| formula | space group | functional | minimum direct energy gap less the fundamental gap with the dielectric-dependent hybrid DD-r²SCANH [eV] |
|---|---|---|---|
| YO(OH) | P21/m | DD-r2SCANH with spin-orbit coupling | 0.06 |
| B2HfO6Sr | R-3 | DD-r2SCANH with spin-orbit coupling | 0.09 |
| sulvanite (Cu3S4V) | - | DD-r2SCANH with spin-orbit coupling | 0.38 |